HSE06 predicts that a pair made of interstitial Cu and an Al-on-Si substitution (Cuᵢ–Al_Si) in quartz (SiO₂) (P3₂21) (remark: the host may rearrange around Al_Si–Cu_i(-2); shallow levels aren't counted) has a most negative stable charge state of -2 e.
r2SCAN predicts that a neutral Ru vacancy in CaCu3Ru4O12 (Im-3) (Ru-rich) has an energy of formation of 2.32 eV.
HSE06 predicts that interstitial H (Hᵢ) in MgGaF₅ (C222₁) has a (+/−) level relative to the valence band maximum of 6.63 eV and a (+/−) level's depth below the conduction band minimum of 1.70 eV.
r2SCAN with HSE06 band edges predicts that an Al-on-Si substitution (AlSi) in BaSr₂MgSi₂O₈ (P3̄m1) has a luminescence band width at room temperature for capture of an electron by the defect with charge 0 of 0.63 eV.